Simulation summary

## splitting of Ti(NH₂)Br₄* into TiBr₄* + NH₂* on the mixed nitrogen/titanium-terminated TiN(100) surface
optB88-vdW//rev-vdW-DF2 results
remark: this method puts whole depositions too far uphill
energy change of the surface reaction, each species adsorbed on its own: -0.06 eV

## the gas-phase reaction TaCl4Br → TaCl4 + Br
PBE0-D3(BJ) results
bond dissociation energy at 298 K (as an enthalpy): 284.2 kJ/mol
reaction entropy at a temperature of 298 K and a pressure of 1 bar: 139 J/(mol K)

## α-cristobalite SiO₂(101) surface with 4.9 single silanols/nm², etch step (*O)3Si(CF3) + HF(g) → (*O)2SiF(CF3) + *OH (HF breaking the Si-O back bond), 1.63 nm² slab model
transition-state theory on r2SCAN+rVV10 results
remark: this method missed its lab check on barriers
log10 of the forward rate per vacant site (s⁻¹) from the gas at a reactant partial pressure of 1 Torr and 25 °C: -12.0
log10 of the forward rate per vacant site (s⁻¹) from the gas at a reactant partial pressure of 1 Torr and 250 °C: -5.9
log10 of the forward rate per vacant site (s⁻¹) from the gas at a reactant partial pressure of 1 Torr and 600 °C: -2.5
log10(k/s⁻¹) for barrier crossing from the adsorbed state at 25 °C: -10.3
log10(k/s⁻¹) for barrier crossing from the adsorbed state at 250 °C: -0.7
log10(k/s⁻¹) for barrier crossing from the adsorbed state at 600 °C: 4.4

## unsupported 12-cation-layer HfO₂ (110) slab cleaved from the cubic Fm-3m phase, uncovered surfaces, symmetry kept fixed
one-shot HSE06 on r2SCAN+rVV10 orbitals and geometries results
remark: not checked against measurements
E_rel of the parent crystal (reference: bulk monoclinic P21/c): 238.1 meV per cation

## 4H-silicon carbide (P6₃mc), H interstitial next to a B substitutional on C (Hᵢ–B_C), most stable geometry for each charge state
DFT-HSE06 results
remark: not checked against measurements
relaxation volume in charge state 0: 6.2 Å³
strain derivative of the formation energy in charge state 0 under tensile biaxial strain in the (001) plane: -155 meV/%
strain derivative of the defect formation energy for uniaxial stress along [100] (tensile strain positive), charge state 0, minimum over defect orientations: -81 meV/%
rate of change of the formation energy with uniaxial-stress tensile strain along [100], q = 0, highest value over orientations: -52 meV/%

## cobalt aluminide (CoAl) (Pm3̄m), freestanding nanowire (growth direction [110], diameter 0.93 nm), 24-atom Al₁₂Co₁₂ repeat unit
RPBE on rescaled PBEsol geometries results
electronic density of states at the Fermi energy, N(EF): 0.764 states/(eV atom)

## CuAl (C2/m), Ti on Al's site, the 4i Al site whose nearest neighbor is Cu at 2.50 Å, cell with β = 125°
DFT-PBEsol results
remark: not checked against measurements
E_f − E_f,min for Ti sites, Cu-rich limit bounded by zero native defect formation energy: 0.17 eV
E_f − E_f,min for Ti sites, Al-rich limit bounded by zero native defect formation energy: 0.73 eV
ΔEf relative to the most stable Ti site (midpoint chemical potentials): 0.26 eV

## amorphous oxide with a metal composition of In:Ga:Zn = 1:4:1, Ga atom (bonded to 5 O; 3.51 Å from the defect) at interstitial H (charge -1; as a hydroxyl; nearest metals Ga at 2.6 Å, In at 2.7 Å, In at 2.8 Å, In at 2.9 Å and Zn at 2.9 Å)
DFT-r2SCAN results
remark: such values missed their lab check; a learned potential made the glass; metals trap two of the electrons, and in HSE06 such forms are almost never as stable as charge +1; includes a lasting rearrangement of the glass; the sign means little, as η is near 1
C_Q (e²qQ/h) of ⁷¹Ga: -15.1 MHz
quadrupolar asymmetry parameter ηQ: 0.95

## amorphous oxide with a metal composition of In:Ga:Zn = 3:1:1, Ga atom (bonded to 4 O at 1.81 to 1.87 Å) (the higher in coupling of 2 such), no defects, quench #3
HSE06 on r2SCAN geometries results
remark: such values missed their lab check; a learned potential made the glass
C_Q (e²qQ/h) of ⁷¹Ga: 13.2 MHz

## tungsten (W) (Im3̄m), [111] compression with full transverse and shear relaxation
RPBE results
remark: past the first instability in r2SCAN
true stress in compression at 18% strain: 161.0 GPa
true stress in compression at 20% strain: 193.3 GPa
true stress in compression at 22% strain: 233.6 GPa
true stress in compression at 24% strain: 285.2 GPa
true stress in compression at 26% strain: 348.5 GPa
true stress in compression at 28% strain: 422.6 GPa

## gaseous InHI⁻, singlet, anion of: hydridoiodoindium
ωB97X-D3(BJ) results
q_Hirshfeld(In): -0.18 e
q_Hirshfeld(H): -0.28 e
q_Hirshfeld(I): -0.54 e

## amorphous In-Ga-Zn oxide (In:Ga:Zn = 2:1:1), O atom (bonded to 2 In and 1 Zn; 2.77 Å from the defect) at an O vacancy (charge 0; the missing O was bonded to 3 In and 1 Zn; nearest metals Zn at 1.8 Å, In at 1.9 Å, In at 2.1 Å, In at 2.2 Å and In at 3.6 Å)
LAK on r2SCAN geometries results
remark: such values missed their lab check; a learned potential made the glass; includes a lasting rearrangement of the glass; the sign means little, as η is near 1
nuclear quadrupole coupling constant C_Q of ¹⁷O: -2.32 MHz